{"formula": "4H-SiC", "sg": "P63mc", "case": "F on C's site next to interstitial O, 4H polytype, charge 0, spin 1/2, on the quasi-cubic site of C, about Cs symmetry", "xc": "r2SCAN on HSE06 geometries", "remark": "probably depends on the cell's size", "N↑ − N↓ summed over all C atoms [electrons]": 0.19, "N↑ − N↓ summed over all F atoms [electrons]": 0.02, "N↑ − N↓ summed over all O atoms [electrons]": 0.02, "N↑ − N↓ summed over all Si atoms [electrons]": 0.77}